crystal, symmetry, system, theory, formation energy per atom [eV/atom]
Zr9Ga2C6, P2/m, -, r2SCAN meta-GGA, -0.89
Tl2Sc6Sb3Te6, R-3, -, r2SCAN meta-GGA, -1.12
LuMnSi2, C2/m, spin-restricted, r2SCAN meta-GGA, -0.44
MnIr5, P2/m, -, r2SCAN meta-GGA, -0.16
CaBiO2Cl, P21/m, -, r²SCAN+rVV10, -2.28
NaWN2, P6_3/mmc, -, r2SCAN meta-GGA, -0.54
K2CdO2, Pbcn, -, r²SCAN+rVV10, -1.34
Ag2AuF, R3m, -, r2SCAN meta-GGA, -0.53